First-principles data

Task: estimate the r²SCAN result for In2LaPd4Sn [R-3m].
Answer: number of 5p electrons per tin atom in filled states 2.5 and occupied Sn 5p band centre relative to EF -4.24 eV

Task: estimate the r²SCAN result for Ca2GaPd4Sn3 [P-4m2].
Answer: number of 4d electrons per palladium atom in filled states 9.4, occupied Pd 4d band centre relative to EF -3.39 eV, number of 4s electrons per gallium atom in filled states 1.3, occupied Ga 4s band centre relative to EF -6.28 eV, number of 4p electrons per gallium atom in filled states 2.3 and occupied Ga 4p band centre relative to EF -2.90 eV

Task: estimate the r2SCAN+rVV10 result for C13H18N2O5 [P-1].
Answer: number of 2p electrons per carbon atom in filled states 2.7, barycentre of the filled part of the C 2p band referenced to the valence band edge Ev -4.62 eV, number of 1s electrons per hydrogen atom in filled states 0.7, barycentre of the filled part of the H 1s band referenced to the valence band edge Ev -5.14 eV, number of 2p electrons per oxygen atom in filled states 4.7 and barycentre of the filled part of the O 2p band referenced to the valence band edge Ev -3.46 eV

Q: What does r2SCAN+rVV10 give for CdBr2·2H2O [C2/m]?
A: The number of 4d electrons per cadmium atom in filled states is 10, the barycentre of the filled part of the Cd 4d band referenced to the valence band edge Ev is -6.74 eV, the number of 2p electrons per oxygen atom in filled states is 5.1, the barycentre of the filled part of the O 2p band referenced to the valence band edge Ev is -4.38 eV, the number of 1s electrons per hydrogen atom in filled states is 0.4 and the barycentre of the filled part of the H 1s band referenced to the valence band edge Ev is -7.31 eV.

Q: What does r²SCAN give for AlAu4Sn3Sr2 [P-4m2]?
A: The number of 5d electrons per gold atom in filled states is 9.7, the occupied Au 5d band centre relative to EF is -5.11 eV, the number of 3p electrons per aluminum atom in filled states is 2.4, the occupied Al 3p band centre relative to EF is -3.13 eV, the number of 5s electrons per tin atom in filled states is 1.6 and the occupied Sn 5s band centre relative to EF is -7.62 eV.

Task: estimate the r2SCAN+rVV10 result for C2La4S [R-3m].
Answer: number of 5d electrons per lanthanum atom in filled states 1.9, number of 4f electrons per lanthanum atom in filled states 0.2, occupied La 4f band centre relative to EF -1.93 eV, number of 2p electrons per carbon atom in filled states 3.2, occupied C 2p band centre relative to EF -1.58 eV and number of 3p electrons per sulfur atom in filled states 4.6

Q: What does r²SCAN give for Ag2Hg2Te3O12 [P21/c]?
A: The number of 5p electrons per tellurium atom in filled states is 1.3, the barycentre of the filled part of the Te 5p band referenced to the valence band edge Ev is -6.57 eV, the number of 2p electrons per oxygen atom in filled states is 5.0 and the barycentre of the filled part of the O 2p band referenced to the valence band edge Ev is -3.59 eV.

Q: What does r2SCAN+U give for I8NpPb2Rb [P2/m]?
A: The number of 4p electrons per rubidium atom in filled states is 6.0, the barycentre of the filled part of the Rb 4p band referenced to the valence band edge Ev is -10.04 eV, the number of 6s electrons per lead atom in filled states is 2.0, the barycentre of the filled part of the Pb 6s band referenced to the valence band edge Ev is -7.23 eV, the number of 6p electrons per lead atom in filled states is 1.5 and the number of 6d electrons per neptunium atom in filled states is 1.8.